{"formula": "IrRuPt2O8", "sg": "Immm, orthorhombic", "xc": "GGA-PBEsol", "remark": "doubtful: the cell and its end members may not have kept one structure", "ΔE_mix vs. Cmmm RuPtO4 and Cmmm IrPtO4 [meV/atom]": -3.166}
{"formula": "Ir2CdAl", "sg": "P4/mmm, tetragonal", "xc": "HSE03", "calculated energy gap [eV]": 0.0}